initially unpassivated, dimerized silicon (100) in the buckled p(2×2) structure, after adsorbing 8.5 bromine atoms per nm², A = 1.18 nm² per surface cell by r²SCAN+rVV10 (remark: a rebuilt layer, which a real surface needn't reach; from a provisional projection) -> bond-averaged Br-Si ICOHP for added Br atoms with Si coordination number 1 -6.38 eV, avg. Br-Si bond order from ICOBI, added Br on 1 Si 0.92